amorphous SiO2 slab bearing 4.1 OH per square nanometer of surface, band of the symmetric N-C stretch of CH3 bonded to N (mixed with the rock of CH3 bonded to N; 2 modes per cell) at the reacting site before the step O-H* + O-Hf(C5H5)(NMe2)2* → (O)2Hf(C5H5)(NMe2)* + HNMe2 (earlier: HfCp(NMe2)3 binds at O-H and loses NMe2 as HNMe2), simulation cell of 1.5 nm² / PBEsol (remark: one small patch, and a learned potential made the glass) / average length of the bonds undergoing the stretching vibration: 1.456 Å